Computed values

| formula | space group | system | method | remark | result |
|---|---|---|---|---|---|
| CoSi$_2$(111) with an Si-Co-Si surface trilayer, originally bare, with an adsorbed O density of 8.2 atoms nm⁻² | - | reaction O(g) → O(surface), 1.10 nm² surface cell | rev-vdW-DF2//r2SCAN+rVV10 | not checked against measurements; a rebuilt layer, which a real surface needn't reach | mean energy change of the reaction on going from zero to this coverage -6.74 eV |
| Al(CH$_3$)$_3$Cl(ads) → Al(CH$_3$)$_2$Cl(ads) + CH$_3$(ads) on NiAl(100) with Al termination | - | - | harmonic transition-state theory on RPBE//rev-vdW-DF2 | a bond is so stretched that an adsorbate may be little more than its pieces | log10 k$_{fwd}$ (s⁻¹) at 200 °C 10.6; log10 k$_{fwd}$ (s⁻¹) at 300 °C 10.9; log10 k$_{fwd}$ (s⁻¹) at 400 °C 11.0 |
| Pb$_2$ZrTiO$_6$ | R3m, rhombohedral | Li$_{\mathrm{i}}$ defect, chemical potentials referenced to the elemental phases | HSE | a lower state may be missing; not checked against measurements | formation energy (E$_F$ = E$_g$/2) -1.36 eV; ground-state defect charge for E$_F$ − E$_V$ = E$_g$/2 1 e; formation energy (charge +1, Fermi level at VBM) -3.32 eV |
| Rh | Fm-3m, cubic | (111) cleavage through a layer of interstitial B, B coverage 4.0 atoms nm⁻² or 1 per 4 primitive 1×1 cells, no net cell charge, cleavage through a 2.19 Å interlayer gap | r²SCAN | r2SCAN probably overstates the clean faces' magnetism | unrelaxed separation energy at an opening displacement of 0.25 Å 0.407 J/m^2; unrelaxed separation energy at an opening displacement of 0.45 Å 1.023 J/m^2; unrelaxed separation energy at an opening displacement of 0.53 Å 1.290 J/m^2; unrelaxed separation energy at an opening displacement of 0.65 Å 1.690 J/m^2; unrelaxed separation energy at an opening displacement of 0.9 Å 2.457 J/m^2; unrelaxed separation energy at an opening displacement of 1.4 Å 3.545 J/m^2 |
| the aqueous cleavage of the Si-N bond of SiF3-N(CH3)2 (a cluster model of SiCN) by H3PO4 | - | 3 further explicit waters, etchant at 1 mol/L, associative path | PBE0-D3(BJ)/SMD//B3LYP-D4 | this method missed its lab check; the change with temperature is unreliable; another path, with a much lower barrier, may be taken instead; rough, as its top isn't a saddle; ωB97M-V's Si-N barriers are far below those from measured etch rates | log10 of the per-bond transition state theory rate in s⁻¹ at 80 °C in 1 M etchant 3.7; log10 of the per-bond transition state theory rate in s⁻¹ at 160 °C in 1 M etchant 5.6 |
| amorphous Ga-Zn oxide (Ga:Zn = 2:1) | - | Ga atom (with a share of the trapped electrons; neighbours O at 1.89, 1.90 and 2.06 Å; nearest metal Ga at 2.43 Å; 1.8 Å from the defect) at an O vacancy (charge 0; the missing O was bonded to 3 Ga; nearest metals Ga at 1.3 Å, Ga at 1.8 Å, Ga at 2.9 Å, Zn at 3.4 Å and Ga at 3.5 Å) | HSE06 on r2SCAN geometries | such values missed their lab check; a learned potential made the glass; includes a lasting rearrangement of the glass | C_Q(⁷¹Ga) 31.8 MHz; electric field gradient asymmetry parameter 0.85 |
| rutile SnO2 | P42/mnm | Ca on Sn's site, net spin 1 μB at charge -1 and 0 μB at charge -2 | DD-r2SCAN | the carrier changes its orbital on the way; such barriers missed their lab check, and real ones can be far lower | electron capture barrier E$_b$ (classical, CCD, initial charge state q = -1) 0.12 eV; Marcus barrier for electron capture in charge state -1 0.17 eV; Marcus barrier for hole capture in charge state -2 0.07 eV |
| β-Ga$_2$O$_3$ | - | Cd$_{\mathrm{Ga}}$ defect, octahedral Ga site, -1 charge state, free-carrier scattering neglected, defect concentration 1×10²⁰ cm⁻³, directionally averaged | PBEsol (partly with r2SCAN force constants) + T-matrix and Boltzmann transport | the same calculation in r2SCAN missed its lab check on dopants that give free carriers | κ$_{lat}$ at 300 K with the defects modeled as pure mass disorder 16.4 W m⁻¹ K⁻¹ |
| bilayer of H-MoSTe (S-Mo-Te from the bottom) in AbA CbC stacking | - | atomic planes listed from the bottom, A/B/C for anions and a/b/c for cations | HSE06-D3(BJ) on r2SCAN+rVV10 geometries | not checked against measurements; rough, as the gap is nearly or fully closed; sensitive to the layer spacing, which this method didn't relax | stacking energy relative to AbA BaB 32.72 meV per unit cell |
| clean W(110) surface after addition of 28.3 H/nm² | - | recoil ejection of WH from the surface, kick along the outward normal to the group WH as a whole, which has 10 W-W and 4 W-H bonds to the surface and whose W lies 1.73 Å below the highest atom, 0.85 nm² cell at 0 K, one trajectory after a recoil of 11.28 eV, the departing fragment being the kicked atoms with any ligands that hung on them, less any that have broken away | r2SCAN molecular dynamics | - | maximum restoring force on the departing fragment 4.49 eV/Å; Δz at F$_{max}$ for the departing fragment 0.98 angstrom |
| one Ga atom on free-standing monolayer 1H-TaS2 with O in place of one S of the upper face | - | - | r2SCAN+rVV10 on rev-vdW-DF2 geometries | not checked against measurements; noisy, as this method makes the sheet falsely magnetic | activation energy for passing through the sheet from above, starting from the landing site 4.46 eV; penetration barrier from below, relative to the landing site 4.33 eV |
| amorphous In-Ga oxide (In:Ga = 3:1) | - | O atom (bonded to 3 In and 1 Ga; 3.51 Å from the defect) at interstitial H (charge -1; as a hydroxyl; nearest metals Ga at 2.3 Å, In at 2.6 Å, In at 2.8 Å, Ga at 3.0 Å and In at 3.3 Å) | r²SCAN | not checked against measurements; a learned potential made the glass; the structure isn't a minimum in HSE06; it may ionize in a larger cell; metals trap two of the electrons, and in HSE06 such forms are almost never as stable as charge +1; includes a lasting rearrangement of the glass; without the cell's charged background, about 0.2 eV higher per unit of positive charge; with the core hole its sign may differ | initial-state ΔBE(O 1s) vs. the O mean in the defect-free film 0.35 eV; O 1s BE shift (initial state only, same atom, defective minus pristine) -0.01 eV |
| a shorted capacitor of tetragonal (P4mm) BaTiO3 (001) between Pt(001) electrodes | - | 17 cation planes thick, ending in BaO, at -3% biaxial strain, fcc Pt strained to fit the film, abrupt single-domain model | RPBE on r2SCAN+rVV10 geometries | the same calculation in HSE06 missed its lab check | Schottky barrier for electrons Φ$_{Bn}$ (P away from the contact) 0.40 eV; Φ$_n$ (P pointing toward the interface) 0.67 eV; hole SBH at the interface on the tail side of the polarization vector 1.58 eV; p-type Schottky barrier with polarisation pointing towards the interface 1.31 eV |
| ScAl | Pm-3m, cubic | Ni diffusion via vacancies, Al sublattice, paired with V_Al, rich limits at the elemental references or the onset of spontaneous vacancy formation, other compounds not considered | PBEsol on r2SCAN geometries | the same calculation in r2SCAN missed its lab check; the whole cell distorts, so it may depend on the cell's size; diffusion in real samples may be far faster | activation energy of diffusion with equilibrium vacancies, Sc-rich 2.72 eV; activation energy of diffusion with equilibrium vacancies, Al-rich 3.65 eV |
| cubic Y$_2$O$_3$ | Ia-3, cubic | H$_{\mathrm{i}}$–Al$_{\mathrm{Y}}$ center, charge +2, spin 1/2, on the Y site with 6 O at a mean 2.28 Å, about C1 symmetry, nucleus: Y with 6 O at 2.19 to 2.41 Å, 2.32 Å from the atom with the most spin | PBEsol on HSE06 geometries | - | local spin population from Voronoi analysis -0.005 electrons |
| 3C-SiC | - | Re$_{\mathrm{Si}}$ defect, q = +1, 2 unpaired spins, without phonon-carrier scattering | r2SCAN + T-matrix and Boltzmann transport | this method missed its lab check on dopants that give free carriers; the defect's scattering is probably a little low; leaves out scattering by the defect's spin or reorientation; rough, as it's largely extrapolated to long waves | k$_L$ (300 K, defect conc. 1e21 cm⁻³) 47.5 W m⁻¹ K⁻¹ |
| N at the O site near the SiO$_2$-on-GaN polar-face interfaces | - | SiO$_2$/GaN interface #1 (Ga-polar, (0001)), 1.3 Å on the amorphous SiO$_2$ side, bonded to 1Ga+1Si | HISS | one site in one model; a metastable level in HSE06; the same calculation in HSE06 missed its lab check | Fermi level position above the GaN VBM where the stable charge state changes between +1 and 0 1.46 eV |
| baddeleyite (ZrO$_2$) | - | Sr$_{\mathrm{Zr}}$–Si$_{\mathrm{Zr}}$ center, charge -2, atom: Si with 4 O at 1.61 to 1.69 Å, part of the defect | r2SCAN ΔSCF | such values missed their lab check; the frozen core may make Si's shifts 10 to 20% too large | Si 2p core-level shift with respect to Si_Zr in the 0 charge state -0.67 eV; Si 2p BE shift due to initial-state effects, relative to the Si-on-Zr defect at q = 0 -0.76 eV; core-hole screening contribution to the Si 2p binding-energy shift with respect to substitutional Si_Zr with charge 0 0.09 eV |
| MFM capacitor at V = 0 (film: Pca21 ZrO$_2$ (001), both electrodes: W (110)) | - | 8 cation planes thick, bcc W strained to fit the film, abrupt single-domain model, polarization counted from cubic fluorite, with 1/2 O added and 1/2 H added for each outermost cation at its top interface, polarized away from the top interface | TASK on r2SCAN+rVV10 geometries | not checked against measurements | top-contact Schottky barrier for electrons minus that of the stoichiometric contact -0.11 eV |
| In-Ga-Zn oxide (amorphous, 1:2:1 metal atomic ratio) | - | Zn atom (bonded to 4 O at 1.92 to 1.99 Å), pristine structure from quench run 5 | r2SCAN with semicore states | such values missed their lab check; a learned potential made the glass | C_Q (e²qQ/h) of ⁶⁷Zn 18.2 MHz |
| magnesium at a Σ7 (321)[-111] symmetrical tilt grain boundary in body-centered cubic molybdenum | - | replacing Mo, 2.69 solute atoms per nm² | r²SCAN | - | minimum Mg-Mo internuclear distance 2.76 angstrom; q$_{Bader}$(Mg solute) 1.56 e; expansion normal to the boundary relative to the clean boundary 0.04 angstrom |
| RuO$_2$ | P4$_2$/mnm, tetragonal | mode I cleavage on (101), rutile phase, oxygen termination on both faces, cut through a 0.99 Å interlayer gap | PBEsol on rescaled r2SCAN geometries | not checked against measurements; alternating moments, which are left out, would lower it | unrelaxed work of separation (both surfaces combined) 3.76 J/m^2; maximum traction under rigid separation (estimated at the r2SCAN peak-traction opening) 39.5 GPa |
| amorphous In-Ga-Zn oxide (In:Ga:Zn = 3:2:1) | - | Zn atom (bonded to 4 O; 3.15 Å from the defect) at an O vacancy holding one H (charge -1; as H on metal; the missing O was bonded to 1 In, 2 Ga and 1 Zn; nearest metals Ga at 1.8 Å, Ga at 2.2 Å, In at 2.5 Å, Ga at 3.0 Å and Zn at 3.2 Å) | LAK on r2SCAN geometries | such values missed their lab check; a learned potential made the glass; it may ionize in a larger cell; metals trap two of the electrons, and in HSE06 such forms are almost never as stable as charge +1; includes a lasting rearrangement of the glass | C_Q (e²qQ/h) of ⁶⁷Zn 36.2 MHz |
| amorphous HfO2 on amorphous InGaZnO4 | - | Ga atom (bonded to 5 O at 1.88 to 2.05 Å; 2.4 Å from the defect's centre; 2.6 Å into the amorphous InGaZnO4 from the interface) at an O vacancy (charge +2; 0.9 Å into the amorphous InGaZnO4 from the interface) in a stack | r2SCAN ΔSCF on HSE06 geometries | atoms' shifts narrowly missed their lab check; one small model of the interface; includes a wider rearrangement of the stack | Ga 2p BE shift vs. the same atom without the defect 0.57 eV |